Computed values

1. Fe2NbIn (P4/mmm, #123): r2SCAN average interband contribution to Im(ε) in the 800–2500 nm range 38
2. Fe2IrPt (P4/mmm): r2SCAN average interband contribution to Im(ε) in the 800–2500 nm range 36
3. Sc4GePSe2 (P2/m): r2SCAN average interband contribution to Im(ε) in the 800–2500 nm range 5.1
4. La4Rh3Ge (Pmm2, #25): r2SCAN average interband contribution to Im(ε) in the 800–2500 nm range 28